Simulation summary

Compound & Symmetry & Method & Remark & ω$_{max}$(Γ) [cm-1] \\
\hline
tantalum vanadium carbide TaVC & P3m1 & PET-OMat-S (machine-learned potential) & without LO-TO splitting & 628 \\